Formula  Space group  expt.  Method  Result
coesite (SiO₂)  -  SiO2 (amorphous, fused silica): thermal conductivity 1.34 W/(m K) (298 K)  Boltzmann equation in r2SCAN  proportion of κ_L due to wave-like phonon tunnelling at 300 K (Boltzmann equation, r2SCAN) 6.70 %; max/min LTC anisotropy at 300 K (DFT-r2SCAN + BTE) 1.67; lowest principal lattice thermal conductivity at 300 K from the phonon Boltzmann equation with r2SCAN force constants 6.96 W/mK; average phonon linewidth-to-frequency ratio at 300 K from the Boltzmann transport equation with r2SCAN 1.19 %; mean phonon thermal conductivity at 300 K calculated with the r2SCAN functional 9 W/mK
LaPd7Cu5  Imm2  -  DFT (r2SCAN)  G-modulus 51 GPa; modulus of elasticity 137 GPa
YBi(PO₄)₂  I4̄m2  -  hybrid DFT (HSE06)  mean atomic volume 12.5 Å^3/atom
delafossite LuAgO₂  -  -  r2SCANh  mean atomic volume 15.6 Å^3/atom
TaSe5  Cmcm  -  r2SCAN+D4  ρλ product 30.9 10⁻¹⁶ Ω m²; best-axis ρλ product 19.9 10⁻¹⁶ Ω m²; ρ × λ (worst-case axis) 627.2 10⁻¹⁶ Ω m²; signed spin polarisation of the current (majority +, minority −) 0.00 %
Li₂Co(CO₃)₂  P2₁/c  -  r2SCAN+U  mean atomic volume 9.7 Å^3/atom
SrNiIn4  Cmcm  -  phonons alone in r2SCAN, at 300 K  electron MFP at 300 K from r²SCAN 10.4 nm
HfMoO₄(100)  Cmmm  -  DFT (r2SCAN)  E_surf 1.31 J/m2